First-principles data

TlTaS3 (Pnma, No. 62) by r2SCAN+rVV10 -> modulus of rigidity 20 GPa, Young's modulus E 52 GPa
Ti3Zn2 (I4/mmm, No. 139) by r2SCAN -> formation enthalpy -0.21 eV/atom
YZnGe (P63/mmc, No. 194), (11-28) slab by r2SCAN -> vacuum work function 3.87 eV
Ti4ZnSi7 (I-4m2, No. 119) by r2SCAN -> modulus of rigidity 108 GPa, Young's modulus E 255 GPa